r2SCAN run on hexagonal MnFrBr3 (10-10) [P63/mmc], 13.2 Å thick layer (remark: not the ground state) finished: max. atomic spin moment ms = 4.594 μB
N12 run on cubic NiCa2O4 [Fd-3m] finished: max. atomic spin moment ms = 1.837 μB
r2SCAN+rVV10 run on hexagonal NiCsBr3 (11-20) [P63/mmc], 11.1 Å thick layer finished: max. atomic spin moment ms = 1.558 μB
HISS run on tetragonal MnK2I5 (100) [I4mm], 12.5 Å thick layer finished: max. atomic spin moment ms = 4.466 μB